low-density non-crystalline InGaZnO4 (mass density 5.24 g/cm³), O atom (bonded to 1 Ga and 2 Zn; 3.04 Å from the defect) at interstitial H (charge -1; as H on metal; nearest metals Zn at 1.6 Å, Zn at 1.7 Å, Ga at 3.0 Å, In at 3.1 Å and Zn at 3.1 Å) by LAK on r2SCAN geometries (remark: such values missed their lab check; a learned potential made the glass; usually not the lowest form at this charge; includes a lasting rearrangement of the glass; the sign means little, as η is near 1) => ¹⁷O quadrupole coupling constant (C_Q) 4.27 MHz